Relaxed structures from a DFT study of these cases:
- an O vacancy with added H near the interface of HfO2/SiO2 on Si(001) (model 2)
- an O vacancy near the interface of HfO2/SiO2 on Si(001) (model 2)

They can include metastable forms and reference structures, such as a clean host or a free molecule. Learned potentials proposed many of the starting structures, and made any amorphous part.

A periodic cell (H4Hf33O129Si122, charge +1, net moment 1 μB), relaxed in r2SCAN:
288
Lattice="10.8885 0 0 0 10.8885 0 -0.2638 -0.329 39.0348" pbc="T T T"
O 7.909 7.917 0.21
O 2.698 7.998 0.275
O 2.625 2.516 0.357
Si 1.602 6.826 0.604
Si 8.981 9.108 0.568
Si 1.54 1.353 0.725
Si 7.316 1.554 0.654
Si 6.803 6.809 0.705
Si 8.929 3.363 0.75
Si 3.719 3.646 0.785
Si 3.805 9.112 0.767
Si 10.726 7.945 1.755
Si 5.415 2.445 1.867
Si 7.98 5.159 1.939
Si 10.728 2.439 1.972
Si 2.576 5.234 2.065
Si 5.321 7.948 2.11
Si 2.616 10.652 2.05
Si 8.04 10.677 2.059
Si 9.414 6.555 3.228
Si 4.039 1.124 3.329
Si 6.641 3.832 3.347
Si 1.166 9.258 3.284
Si 9.468 1.06 3.413
Si 1.166 3.855 3.351
Si 3.967 6.542 3.426
Si 6.651 9.348 3.429
Si 2.606 2.483 4.661
Si 8.037 2.46 4.689
Si 10.711 5.216 4.7
Si 2.543 7.919 4.689
Si 8.056 7.906 4.664
Si 5.301 5.155 4.758
Si 10.779 10.58 4.761
Si 5.286 10.665 4.788
Si 1.265 1.097 6.052
Si 6.677 1.129 6.099
Si 3.925 3.814 6.106
Si 9.37 3.83 6.067
Si 6.686 6.541 6.057
Si 1.203 6.553 6.067
Si 9.384 9.236 6.1
Si 3.898 9.27 6.085
Si 10.757 2.45 7.398
Si 2.556 5.193 7.439
Si 8.011 5.172 7.447
Si 5.287 7.889 7.41
Si 8.008 10.618 7.441
Si 5.306 2.466 7.469
Si 10.741 7.877 7.464
Si 2.566 10.629 7.466
Si 3.944 1.09 8.814
Si 9.39 1.092 8.779
Si 1.2 3.815 8.787
Si 6.666 3.823 8.846
Si 3.925 6.547 8.807
Si 9.366 6.516 8.819
Si 6.633 9.244 8.792
Si 1.197 9.255 8.827
Si 2.573 2.466 10.141
Si 8.056 2.437 10.186
Si 10.704 5.13 10.17
Si 5.284 5.194 10.182
Si 2.573 7.91 10.197
Si 7.998 7.889 10.161
Si 5.274 10.588 10.168
Si 10.677 10.585 10.168
Si 1.178 1.082 11.437
Si 6.693 1.014 11.494
Si 3.942 3.806 11.526
Si 1.157 6.522 11.492
Si 9.394 3.786 11.614
Si 6.642 6.562 11.552
Si 9.31 9.232 11.582
Si 3.923 9.276 11.6
Si 5.359 2.385 12.8
Si 2.53 5.191 12.829
Si 10.79 2.344 12.919
Si 7.971 5.179 12.918
Si 10.68 7.847 12.904
Si 2.474 10.676 12.863
Si 5.335 7.942 12.97
Si 7.927 10.547 13.002
Si 3.906 1.142 14.157
Si 1.301 3.741 14.232
Si 6.639 3.741 14.236
Si 3.893 6.565 14.177
Si 1.112 9.281 14.217
Si 9.371 0.983 14.288
Si 9.294 6.533 14.341
Si 6.564 9.27 14.568
Si 4.875 4.811 15.339
Si 3.285 3.047 15.407
Si 10.505 4.824 15.382
Si 8.27 2.611 15.544
Si 2.717 8.147 15.454
Si 10.403 10.257 15.672
Si 4.798 10.501 15.703
O 9.38 3.76 15.879
Si 8.162 8.012 15.881
O 3.744 9.282 16.083
O 9.305 9.136 16.27
O 1.934 7.417 16.689
H 5.178 5.105 16.775
O 0.344 5.236 16.772
H 0.149 -0.039 16.879
O 7.869 2.04 17.033
O 3.58 2.717 17.012
O 4.997 0.488 17.095
O 7.588 7.297 17.362
Si 1.062 6.402 17.552
Si 4.538 1.811 17.939
O 10.757 7.242 18.269
Si 7.505 2.752 18.462
O 5.898 2.404 18.637
O 2.052 5.619 18.592
Si 7.299 7.468 18.938
O 3.36 7.808 19.123
O 3.508 1.651 19.224
O 5.975 8.301 19.222
O 4.306 10.199 19.458
O 8.578 2.269 19.615
O 8.611 8.162 19.616
Si 2.952 6.342 19.691
Si 10.26 7.806 19.673
Si 4.534 8.674 19.829
O 4.346 5.59 20.036
O 6.988 6.214 20.245
Si 3.617 0.486 20.293
O 0.43 8.796 20.303
O 10.547 3.892 20.609
O 10.016 6.553 20.715
Si 9.657 2.534 20.84
O 2.204 -0.07 20.929
O 10.699 1.239 21.001
Si 5.605 5.442 21.024
O 1.991 6.575 20.987
O 5.859 3.915 21.436
O 4.208 8.494 21.412
O 4.537 0.87 21.558
O 7.007 10.61 21.62
Hf 1.899 8.594 21.723
Si 1.004 0.636 21.905
Hf 0.338 5.3 21.885
Hf 8.365 6.855 21.87
O 8.808 2.588 22.226
O 9.196 8.728 22.211
Si 5.743 0.36 22.463
O 5.413 6.091 22.526
O 6.897 8.181 22.589
Si 7.816 9.557 22.573
O 0.669 10.11 22.68
O 1.714 1.661 22.887
O 9.244 5.527 22.936
O 0.601 7.459 23.012
O 0.08 3.775 23.099
O 2.13 5.116 23.155
O 6.199 1.645 23.358
Hf 5.541 3.616 23.405
O 2.943 8.332 23.507
Hf 4.981 7.914 23.585
O 5.466 10.144 23.652
O 8.299 10.292 23.923
Hf 9.2 3.452 23.97
Hf 1.733 3.268 24.103
Hf 10.426 9.007 24.106
O 3.817 2.956 24.19
O 7.224 4.09 24.225
Hf 2.017 6.684 24.484
O 3.934 6.626 25.04
O 8.98 7.867 24.972
Hf 6.788 0.477 25.181
O -0.046 2.511 25.226
O 6.21 7.635 25.24
O 8.328 1.984 25.271
O 0.71 5.347 25.359
O 0.181 10.397 25.437
O 0.7 7.95 25.624
O 5.271 4.431 25.847
O 9.13 4.599 25.889
O 5.9 1.994 26.101
O 2.146 3.432 26.096
Hf 10.012 6.449 26.122
Hf 9.877 0.951 26.292
Hf 4.006 2.772 26.372
Hf 7.202 3.685 26.371
O 5.8 10.108 26.391
Hf 7.503 8.638 26.492
O 8.293 10.548 26.45
Hf 5.209 6.344 26.709
Hf 0.311 3.811 27.015
O 3.373 0.963 27.131
O 3.165 8.777 27.234
Hf 1.302 9.575 27.194
O 6.901 5.328 27.494
O 8.983 7.622 27.486
O 9.785 2.454 27.676
O 6.23 7.836 27.836
O 0.089 0.161 27.89
O -0.115 5.652 27.851
Hf 4.579 10.125 28.093
O 3.849 6.17 28.165
O 7.276 2.867 28.255
O 3.925 3.436 28.281
O 1.185 2.788 28.487
O 0.795 8.143 28.48
O 6.516 10.126 29.039
Hf 2.885 1.781 29.096
O 2.39 10.292 29.102
Hf 2.771 7.67 29.208
O 4.686 0.877 29.329
Hf 9.961 7.209 29.3
Hf 10.515 1.472 29.443
Hf 6.657 1.326 29.522
Hf 7.211 4.554 29.495
O 8.647 0.792 29.575
O 4.451 8.641 29.637
O 8.917 5.512 29.721
Hf 6.397 8.139 29.918
Hf 4.145 4.713 29.965
O 5.933 6.049 29.951
O 8.54 8.448 30.089
O 5.711 3.216 30.222
O 1.478 1.302 30.471
O 2.734 6.018 30.453
O 2.95 3.226 30.774
O 10.517 10.5 30.769
O 10.509 2.904 31.027
O -0.133 6.516 30.996
O 1.894 8.275 31.01
Hf 1.65 10.246 31.149
Hf 8.539 10.361 31.232
O 7.89 3.857 31.328
O 7.073 1.15 31.461
Hf 9.734 4.782 31.557
O 6.765 9.286 31.642
Hf 1.413 2.761 32.004
O 3.407 10.466 31.994
O 4.97 4.744 32.094
Hf 1.599 6.589 32.217
Hf 6.187 2.902 32.291
O 0.857 4.637 32.438
O 5.471 7.426 32.478
O 1.141 0.752 32.868
O 4.769 1.626 32.875
Si 4.8 6.037 33.092
Si 6.207 8.76 33.086
O 8.868 10.373 33.203
Si 4.215 0.167 33.255
O 9.027 5.424 33.259
O 3.244 6.322 33.293
O 0.637 7.629 33.582
O 5.282 9.915 33.729
O 6.61 3.387 34.138
O 7.432 8.439 34.098
O 1.578 2.631 34.348
Si 1.668 0.934 34.395
O 5.65 5.82 34.435
O 3.164 0.376 34.512
Si 8.569 9.544 34.572
Si 9.254 5.177 34.832
O 10.185 3.833 34.968
Si 0.073 7.664 35.085
Si 6.412 4.595 35.176
O 9.943 8.924 35.186
Si 0.788 3.569 35.513
O 10.061 6.387 35.497
O 0.757 0.398 35.6
O 1.626 4.902 35.745
O 7.887 5.032 35.672
O 7.896 10.357 35.816
O 1.349 7.545 36.113
O 5.474 4.278 36.447
O 0.708 2.647 36.836
Si 1.916 6.154 36.759
Si 0.225 1.099 36.98
O 3.53 6.147 36.964
O 9.515 1.023 37.088
Si 8.338 -0.077 37.306
Si 4.664 5.133 37.552
O 7.108 0.62 38.124
O 1.107 5.846 38.145
O 8.96 9.579 38.185
O 0.855 0.413 38.291
H 9.039 3.42 38.398
O 3.929 4.016 38.44
O 5.734 5.981 38.414
H 4.181 9.377 38.599

A periodic cell (H4Hf33O129Si122, charge +1, net moment 1 μB), relaxed in r2SCAN:
288
Lattice="10.8885 0 0 0 10.8885 0 -0.2638 -0.329 39.0348" pbc="T T T"
O 7.945 7.987 0.178
O 2.737 8.066 0.232
O 2.656 2.576 0.334
Si 9.017 9.177 0.536
Si 7.346 1.629 0.617
Si 1.647 6.891 0.569
Si 1.565 1.424 0.721
Si 8.965 3.439 0.698
Si 6.833 6.881 0.658
Si 3.839 9.189 0.714
Si 3.739 3.712 0.773
Si 10.772 8.022 1.709
Si 5.456 2.525 1.832
Si 10.761 2.534 1.94
Si 8.021 5.238 1.888
Si 2.613 5.314 2.046
Si 2.665 10.726 2.017
Si 8.086 10.76 2.021
Si 5.361 8.034 2.059
Si 9.457 6.639 3.176
Si 1.211 9.338 3.24
Si 4.085 1.205 3.29
Si 1.2 3.944 3.321
Si 6.686 3.918 3.302
Si 9.509 1.15 3.372
Si 4.015 6.631 3.383
Si 6.692 9.435 3.378
Si 2.656 2.576 4.611
Si 8.088 2.556 4.643
Si 2.596 8.011 4.643
Si 8.108 8.003 4.604
Si 5.358 5.252 4.709
Si 10.755 5.316 4.657
Si 10.834 10.676 4.707
Si 5.341 10.756 4.742
Si 1.32 1.194 5.998
Si 6.733 1.226 6.047
Si 3.979 3.912 6.048
Si 9.421 3.93 6.018
Si 1.256 6.649 6.016
Si 6.744 6.645 5.998
Si 9.439 9.336 6.038
Si 3.954 9.365 6.033
Si 10.821 2.558 7.339
Si 5.368 2.572 7.407
Si 2.618 5.295 7.382
Si 8.073 5.289 7.386
Si 5.352 7.993 7.353
Si 10.801 7.988 7.4
Si 2.629 10.734 7.406
Si 8.076 10.724 7.382
Si 4.009 1.197 8.746
Si 9.456 1.206 8.716
Si 1.267 3.921 8.73
Si 3.992 6.652 8.745
Si 6.705 9.35 8.727
Si 6.725 3.945 8.771
Si 9.433 6.634 8.754
Si 1.263 9.362 8.758
Si 2.651 2.577 10.077
Si 8.129 2.582 10.099
Si 5.351 5.302 10.12
Si 10.782 5.262 10.099
Si 2.643 8.022 10.125
Si 8.072 8.004 10.101
Si 5.351 10.703 10.091
Si 10.757 10.702 10.093
Si 1.264 1.187 11.365
Si 6.76 1.173 11.384
Si 1.241 6.639 11.432
Si 4.009 3.921 11.47
Si 9.466 3.932 11.533
Si 6.714 6.67 11.483
Si 4.005 9.384 11.513
Si 9.398 9.357 11.502
Si 5.431 2.504 12.741
Si 2.579 -0.104 12.784
Si 0.001 2.506 12.803
Si 2.611 5.305 12.782
Si 10.772 7.974 12.83
Si 8.053 5.314 12.868
Si 5.402 8.047 12.885
Si 8.017 10.736 12.854
Si 9.479 1.163 14.142
Si 3.981 1.26 14.106
Si 3.982 6.662 14.138
Si 1.248 9.382 14.134
Si 1.37 3.857 14.18
Si 6.697 3.871 14.179
Si 9.382 6.688 14.276
Si 6.661 9.466 14.357
Si 4.938 4.904 15.327
Si 10.577 4.963 15.329
Si 8.372 2.759 15.427
Si 3.35 3.134 15.399
Si 2.805 8.223 15.434
Si 10.589 10.496 15.497
Si 8.286 8.342 15.646
Si 4.897 10.579 15.594
O 9.433 3.913 15.864
O 3.863 9.362 15.997
O 9.463 9.415 16.064
H 0.322 0.234 16.696
O 0.491 5.345 16.673
O 2.062 7.517 16.702
H 5.265 5.204 16.754
O 7.986 2.116 16.948
O 5.131 0.507 17.033
O 3.659 2.727 17.004
O 7.603 7.912 17.107
Si 1.189 6.466 17.546
Si 4.557 1.753 17.907
O -0.016 7.26 18.264
Si 7.547 2.199 18.447
Si 7.485 8.72 18.525
O 5.979 2.34 18.624
O 2.139 5.605 18.552
O 3.622 7.606 19.14
O 3.592 1.502 19.191
O 6.223 8.205 19.447
O 8.815 8.459 19.426
O 4.369 10.041 19.485
O 8.605 2.213 19.594
Si 3.017 6.223 19.743
Si 10.305 7.821 19.656
Si 4.702 8.527 19.919
O 4.266 5.345 20.228
Si 3.657 0.34 20.293
O 0.52 8.738 20.327
O 10.492 3.864 20.584
O 9.936 6.551 20.654
O 2.212 -0.139 20.913
Si 9.7 2.489 20.911
O 6.866 5.705 20.887
O 10.714 1.186 20.999
O 1.971 6.517 20.971
Si 5.416 5.159 21.355
O 4.238 8.375 21.477
O 4.527 0.737 21.578
O 5.443 3.592 21.712
O 6.931 10.446 21.685
Hf 8.279 6.677 21.849
Hf 1.918 8.5 21.762
Si 1.015 0.548 21.913
Hf 0.286 5.274 21.919
O 8.756 2.503 22.215
O 9.114 8.642 22.224
Si 5.687 0.225 22.541
Si 7.722 9.381 22.649
O 6.834 7.981 22.689
O 0.661 10.029 22.685
O 5.077 5.826 22.838
O 1.689 1.578 22.906
O 0.037 3.654 23.046
O 9.268 5.445 22.967
O 0.559 7.372 23.017
O 2.055 5.035 23.197
O 6.142 1.496 23.449
O 2.903 8.217 23.564
Hf 5.413 3.474 23.661
Hf 4.918 7.747 23.68
O 5.409 10.004 23.721
Hf 9.16 3.378 23.988
O 8.203 10.142 23.995
Hf 1.653 3.182 24.143
Hf 10.35 8.913 24.086
O 3.689 2.729 24.331
O 7.21 3.995 24.273
Hf 1.951 6.594 24.538
O 8.935 7.779 25.015
Hf 6.732 0.378 25.233
O -0.094 2.437 25.239
O 3.815 6.569 25.213
O 8.29 1.881 25.289
O 6.153 7.511 25.333
O 0.611 5.25 25.358
O 0.108 10.298 25.437
O 0.643 7.861 25.658
O 5.208 4.34 25.858
O 9.089 4.496 25.943
O 5.838 1.937 26.108
Hf 9.949 6.365 26.148
O 2.083 3.405 26.152
Hf 9.826 0.854 26.311
Hf 7.167 3.595 26.405
Hf 3.914 2.663 26.453
Hf 7.449 8.551 26.547
O 5.745 10.024 26.465
O 8.245 10.464 26.517
Hf 5.156 6.25 26.784
Hf 0.252 3.736 27.053
O 3.3 0.871 27.191
Hf 1.242 9.477 27.202
O 3.105 8.704 27.304
O 6.846 5.226 27.536
O 8.928 7.532 27.528
O 9.741 2.357 27.699
O 0.053 0.07 27.907
O -0.148 5.581 27.879
O 6.186 7.751 27.907
O 3.801 6.081 28.249
Hf 4.529 10.039 28.163
O 7.232 2.777 28.295
O 3.868 3.355 28.352
O 1.137 2.694 28.525
O 0.746 8.073 28.52
O 6.468 10.042 29.113
Hf 2.83 1.691 29.167
O 2.356 10.236 29.178
Hf 9.916 7.131 29.33
Hf 2.718 7.589 29.254
O 4.647 0.81 29.364
Hf 10.476 1.386 29.464
Hf 7.169 4.468 29.534
O 8.607 0.709 29.599
Hf 6.615 1.247 29.565
O 8.879 5.427 29.747
O 4.399 8.554 29.697
Hf 4.1 4.635 30.017
O 5.894 5.958 30
Hf 6.344 8.053 29.988
O 8.49 8.356 30.136
O 5.674 3.138 30.273
O 1.414 1.23 30.527
O 2.685 5.936 30.512
O 2.907 3.14 30.835
O 10.481 10.41 30.787
O 10.46 2.842 31.048
O -0.163 6.441 31.019
O 1.859 8.2 31.052
Hf 1.609 10.169 31.194
Hf 8.503 10.279 31.241
O 7.85 3.8 31.378
O 7.048 1.089 31.497
Hf 9.695 4.717 31.583
O 6.726 9.235 31.691
Hf 1.355 2.694 32.039
O 3.367 10.415 32.04
O 4.927 4.67 32.144
Hf 6.163 2.831 32.333
Hf 1.562 6.518 32.254
O 0.81 4.574 32.484
O 5.462 7.357 32.493
O 1.097 0.697 32.917
O 4.766 1.545 32.941
Si 4.772 5.978 33.12
Si 6.176 8.698 33.128
O 8.852 10.322 33.208
Si 4.183 0.096 33.303
O 9.005 5.397 33.283
O 3.22 6.283 33.331
O 0.593 7.615 33.58
O 5.225 9.824 33.781
O 7.406 8.405 34.146
O 6.609 3.339 34.174
Si 1.646 0.894 34.429
O 1.576 2.596 34.37
O 5.642 5.778 34.455
O 3.132 0.319 34.558
Si 8.548 9.52 34.583
Si 9.252 5.156 34.851
O 10.192 3.817 34.989
Si 0.05 7.652 35.087
Si 6.42 4.56 35.191
O 9.914 8.904 35.215
Si 0.802 3.564 35.516
O 10.061 6.365 35.519
O 0.731 0.386 35.642
O 1.643 4.9 35.734
O 7.889 5.005 35.696
O 7.891 10.387 35.803
O 1.348 7.551 36.091
O 5.491 4.266 36.477
Si 1.939 6.169 36.724
O 0.731 2.663 36.855
O 3.556 6.185 36.909
Si 0.213 1.128 36.998
O 9.501 1.09 37.086
Si 8.334 -0.024 37.279
Si 4.686 5.186 37.528
O 7.102 0.67 38.1
O 1.154 5.876 38.13
O 8.982 9.645 38.156
O 0.835 0.451 38.32
H 9.082 3.502 38.35
O 3.929 4.112 38.445
O 5.757 6.057 38.371
H 4.207 9.457 38.544

A periodic cell (H4Hf33O129Si122, charge +2), relaxed in r2SCAN:
288
Lattice="10.8885 0 0 0 10.8885 0 -0.2638 -0.329 39.0348" pbc="T T T"
O 7.944 7.969 0.21
O 2.735 8.057 0.264
O 2.664 2.559 0.362
Si 1.647 6.875 0.547
Si 9.013 9.166 0.518
Si 7.354 1.617 0.594
Si 6.823 6.86 0.644
Si 1.568 1.402 0.693
Si 8.974 3.433 0.676
Si 3.846 9.18 0.7
Si 3.741 3.705 0.763
Si 10.771 8.007 1.727
Si 5.463 2.503 1.846
Si 10.761 2.521 1.935
Si 8.023 5.217 1.893
Si 2.669 10.709 2.019
Si 8.084 10.751 2.029
Si 2.607 5.302 2.057
Si 5.357 8.02 2.068
Si 9.454 6.619 3.176
Si 1.214 9.325 3.238
Si 4.086 1.185 3.287
Si 1.202 3.922 3.316
Si 6.689 3.901 3.304
Si 9.511 1.138 3.366
Si 4.012 6.616 3.381
Si 6.698 9.414 3.372
Si 2.656 2.553 4.631
Si 8.108 7.979 4.628
Si 8.089 2.537 4.663
Si 5.357 5.234 4.72
Si 10.754 5.294 4.673
Si 2.593 7.995 4.66
Si 10.833 10.66 4.715
Si 5.345 10.736 4.756
Si 1.315 1.171 6.01
Si 9.423 3.908 6.031
Si 1.256 6.629 6.025
Si 6.737 6.623 6.01
Si 3.958 9.343 6.039
Si 9.444 9.32 6.044
Si 6.736 1.201 6.056
Si 3.981 3.894 6.055
Si 10.82 2.532 7.372
Si 5.371 2.552 7.426
Si 2.618 5.272 7.408
Si 8.07 5.267 7.409
Si 5.345 7.967 7.384
Si 10.8 7.97 7.424
Si 2.627 10.706 7.426
Si 8.081 10.699 7.41
Si 4.012 1.171 8.748
Si 9.451 1.185 8.747
Si 6.714 9.316 8.742
Si 1.266 3.9 8.75
Si 6.725 3.922 8.789
Si 3.985 6.624 8.776
Si 9.435 6.609 8.765
Si 1.265 9.337 8.781
Si 2.659 2.547 10.097
Si 8.133 2.575 10.145
Si 10.777 5.24 10.132
Si 8.068 7.957 10.137
Si 5.364 10.685 10.101
Si 10.758 10.676 10.136
Si 5.346 5.268 10.163
Si 2.625 7.984 10.172
Si 1.261 1.188 11.383
Si 6.754 1.163 11.397
Si 4.004 3.878 11.505
Si 1.215 6.6 11.49
Si 6.731 6.604 11.525
Si 9.395 9.309 11.523
Si 4.021 9.358 11.5
Si 9.466 3.935 11.584
Si 5.44 2.479 12.803
Si 2.587 5.242 12.834
Si 2.593 10.76 12.771
Si 0.023 2.523 12.855
Si 10.714 7.906 12.913
Si 5.415 8.015 12.883
Si 8.036 10.731 12.851
Si 8.043 5.266 12.995
Si 3.961 1.227 14.113
Si 9.502 1.16 14.121
Si 4.012 6.595 14.104
Si 1.268 9.343 14.074
Si 1.366 3.835 14.309
Si 6.735 3.76 14.306
Si 6.658 9.47 14.305
Si 9.315 6.666 14.448
Si 4.978 4.895 15.363
Si 2.786 8.132 15.368
Si 10.702 10.542 15.444
Si 3.43 3.098 15.486
Si 10.496 4.875 15.508
Si 8.37 2.539 15.639
Si 4.865 10.496 15.57
Si 8.262 8.54 15.772
O 3.857 9.251 15.89
O 9.404 3.758 15.989
O 9.576 9.478 15.989
H 0.47 0.301 16.609
O 1.997 7.432 16.584
O 0.367 5.318 16.844
H 5.269 5.269 16.774
O 5.061 0.322 17.014
O 8.049 1.651 16.968
O 3.922 2.674 17.004
O 7.499 8.63 17.214
Si 1.136 6.505 17.586
Si 4.682 1.605 17.969
O -0.009 7.434 18.22
Si 7.64 1.188 18.519
O 2.165 5.713 18.544
O 6.13 1.866 18.674
Si 7.594 9.454 18.664
O 4.02 7.446 19.093
O 3.567 1.499 19.156
O 8.968 8.906 19.349
O 4.09 9.982 19.413
O 6.37 8.776 19.546
O 8.684 1.868 19.561
Si 10.314 8.029 19.621
Si 3.113 6.251 19.735
Si 4.791 8.615 19.912
Si 3.608 0.352 20.28
O 4.163 5.173 20.275
O 0.592 8.847 20.304
O 10.39 3.837 20.546
O 9.878 6.707 20.53
Si 9.636 2.398 20.828
O 6.755 5.889 20.759
O 2.043 6.653 20.905
O 2.218 -0.079 21.013
O -0.133 1.198 21.041
Si 5.419 5.159 21.3
O 4.595 0.726 21.481
O 4.282 8.429 21.455
O 5.611 3.614 21.685
Hf 8.237 6.746 21.744
O 7 10.538 21.726
Hf 0.212 5.269 21.825
Hf 1.943 8.561 21.761
Si 1.012 0.585 21.99
O 8.742 2.464 22.185
O 9.102 8.683 22.207
Si 5.704 0.279 22.53
O 6.825 8.021 22.667
Si 7.719 9.417 22.669
O 0.654 10.054 22.732
O 9.21 5.471 22.817
O 5.081 5.805 22.809
O 1.675 1.611 22.993
O -0.005 3.716 23.029
O 0.558 7.405 22.97
O 2.005 5.078 23.097
O 6.086 1.547 23.471
Hf 5.414 3.571 23.628
Hf 4.922 7.758 23.645
O 2.921 8.245 23.554
O 5.416 10.04 23.695
Hf 9.12 3.346 23.932
Hf 1.62 3.257 24.138
Hf 10.349 8.906 24.065
O 8.188 10.114 24.052
O 3.679 2.852 24.307
O 7.211 4.025 24.282
Hf 1.944 6.603 24.471
O 8.931 7.751 24.987
Hf 6.694 0.397 25.233
O -0.13 2.448 25.207
O 3.807 6.549 25.171
O 8.267 1.881 25.267
O 0.639 5.24 25.327
O 6.139 7.523 25.297
O 0.086 10.282 25.442
O 0.644 7.851 25.623
O 5.22 4.359 25.861
O 9.098 4.502 25.925
Hf 9.963 6.362 26.123
O 5.835 1.942 26.16
O 2.049 3.371 26.155
Hf 9.807 0.855 26.285
Hf 3.912 2.7 26.417
Hf 7.174 3.604 26.405
O 5.722 10.024 26.445
Hf 7.475 8.56 26.485
O 8.218 10.487 26.539
Hf 5.154 6.27 26.752
Hf 0.223 3.731 27.029
O 3.302 0.902 27.185
Hf 1.224 9.475 27.178
O 3.098 8.725 27.277
O 6.841 5.238 27.535
O 8.942 7.544 27.495
O 9.718 2.348 27.679
O 0.048 0.076 27.894
O -0.151 5.583 27.861
O 6.22 7.761 27.86
Hf 4.51 10.075 28.134
O 3.81 6.114 28.239
O 7.239 2.799 28.308
O 3.853 3.393 28.326
O 1.103 2.715 28.523
O 0.744 8.068 28.501
Hf 2.824 1.738 29.133
O 6.457 10.075 29.095
Hf 2.722 7.623 29.236
O 2.343 10.211 29.164
Hf 9.921 7.125 29.296
O 4.624 0.831 29.369
Hf 10.47 1.391 29.44
Hf 7.16 4.491 29.525
O 8.595 0.728 29.615
Hf 6.597 1.264 29.554
O 8.882 5.424 29.734
O 4.41 8.577 29.665
Hf 6.361 8.081 29.91
Hf 4.099 4.673 29.992
O 5.894 5.995 29.999
O 8.506 8.383 30.09
O 5.655 3.167 30.264
O 1.42 1.243 30.5
O 2.687 5.965 30.507
O 2.892 3.18 30.806
O 10.478 10.42 30.783
O 10.456 2.854 31.032
O -0.18 6.447 31.014
O 1.847 8.209 31.047
Hf 1.612 10.179 31.157
Hf 8.501 10.274 31.209
O 7.833 3.816 31.382
O 7.002 1.094 31.495
Hf 9.683 4.718 31.57
O 6.739 9.186 31.678
Hf 1.354 2.708 32.005
O 3.358 10.413 32.039
O 4.918 4.695 32.148
Hf 1.548 6.521 32.229
Hf 6.139 2.844 32.311
O 0.793 4.576 32.486
O 5.378 7.382 32.58
O 1.091 0.717 32.898
O 4.704 1.594 32.931
Si 4.725 5.977 33.148
Si 6.155 8.71 33.121
O 8.85 10.316 33.194
Si 4.174 0.123 33.284
O 9.003 5.39 33.293
O 3.164 6.237 33.37
O 0.575 7.606 33.581
O 5.259 9.891 33.762
O 6.606 3.318 34.174
O 7.38 8.409 34.157
Si 1.642 0.895 34.403
O 1.572 2.594 34.381
O 5.587 5.747 34.494
O 3.122 0.313 34.557
Si 8.537 9.511 34.554
Si 9.24 5.149 34.853
O 10.174 3.806 35.025
Si 0.028 7.642 35.076
Si 6.412 4.538 35.179
O 9.89 8.891 35.227
Si 0.794 3.551 35.509
O 10.055 6.351 35.539
O 0.716 0.383 35.623
O 1.642 4.881 35.746
O 7.874 5.001 35.702
O 7.896 10.395 35.79
O 1.329 7.549 36.1
O 5.505 4.234 36.499
Si 1.928 6.164 36.695
O 0.734 2.656 36.868
O 3.544 6.179 36.925
Si 0.22 1.122 36.973
O 9.509 1.083 37.132
Si 8.339 -0.032 37.253
Si 4.683 5.174 37.501
O 7.104 0.647 38.103
O 1.155 5.867 38.129
O 8.969 9.632 38.156
O 0.85 0.434 38.304
H 9.093 3.515 38.337
O 5.741 6.053 38.374
O 3.935 4.114 38.46
H 4.212 9.438 38.527
